Simulation summary

formula, space group, system, theory, remark, result
hafnium zirconate, Pc, "pair made of Si incorporated on the Hf sublattice and Sc incorporated on the Hf sublattice, polar orthorhombic polymorph, (001) planes occupied alternately by hafnium and zirconium, defect with net charge 0, electron spin 1/2 and symmetry close to C1", PBEsol on HSE06 geometries, "a lower, rearranged state exists", net spin on all the Hf atoms 0.00 electrons; net spin on all the O atoms 1.02 electrons; net spin on all the Sc atoms 0.00 electrons; net spin on all the Si atoms -0.01 electrons; net spin on all the Zr atoms -0.01 electrons
ferroelectric orthorhombic hafnium dioxide, -, "pair made of Ti incorporated on the Hf sublattice and Si incorporated on the Hf sublattice, q = -3, S = 3/2, approximately C1 symmetry", r2SCAN on HSE06 geometries, a state with opposed spins is lower; the ground state is unsure; the electron may be partly the host's own, net spin on all the Hf atoms 0.18 electrons; net spin on all the O atoms 0.61 electrons; net spin on all the Si atoms 0.61 electrons; net spin on all the Ti atoms 1.60 electrons